Formula & Space group & System & Method & Theoretical band gap E$_g$ [eV] & measured \\
\hline
tetragonal rubidium lithium mercury selenide RbLiHgSe$_2$ & I$\bar{4}$m2 & - & HSE06 hybrid DFT & 1.60 & - \\
orthorhombic mercury selenide HgSe & Pnma & -1.5% biaxial strain in the (100) plane & HSE06+D3(BJ) & 0.77 & unstrained HgSe (F-43m): band gap 0.0 eV (zero-gap material) \\